Computed values

1. PdSeO3 in P21/m, C on O's site, site 2e at 0.29 0.25 0.94, in equilibrium with the phases into which the crystal would decompose: r2SCAN+rVV10 with HSE06 band edges (remark: further charges may be stable) defect formation energy at the valence band maximum (q = 0) 5.31 eV, defect formation energy at the valence band maximum (q = -1) 7.16 eV, defect formation energy at the valence band maximum (q = -2) 10.14 eV